Calculated properties

wurtzite ZnO (P63mc), Al on Zn's site next to a vacancy of Zn, charge 0, spin 1/2, about C1 symmetry, nucleus: Zn with 4 O at 1.97 to 1.98 Å, 4.81 Å from the atom with the most spin; DD-PBE0 on HSE06 geometries; ⁶⁷Zn electric quadrupole coupling e²qQ/h 2.73 MHz; Voronoi spin population of the atom 0.002 electrons